First-principles data

Compound; Method; Remark; Nearest-neighbour distance to Mo at the preferred adsorption site [Å]; Adsorption height at the most stable site, measured from the clean surface's topmost atom [Å]; Bader charge at the most stable site [e]; Adatom local spin magnetic moment, magnitude, by Hirshfeld analysis at the energetically most favorable site [Bohr magnetons]
single Mo adatom on the Mo_0.75W_0.25 surface alloy on Mo(110) (alloyed in the top layer only); r²SCAN+rVV10; the added element's arrangement is assumed; 2.39; 1.81; -0.11; 0.00